We ran r²SCAN molecular dynamics on the recoil ejection of Ge from the surface of H-passivated Ge(111) (one H per top-layer Ge) (kick along the outward normal to the Ge atom, which has 4 Ge-Ge bonds to the surface and lies 2.34 Å below the highest atom, 1.25 nm² cell at 0 K, one trajectory after a recoil of 11.12 eV) and found that its force pulling the Ge back (at 9.72 fs) is 2.95 eV/Å, its force pulling the Ge back (at 20.49 fs) is 1.79 eV/Å, its force pulling the Ge back (at 29.98 fs) is 0.91 eV/Å, its force pulling the Ge back (at 41.74 fs) is 1.34 eV/Å, its force pulling the Ge back (at 54.09 fs) is 2.57 eV/Å and its force pulling the Ge back (at 65.04 fs) is 3.01 eV/Å.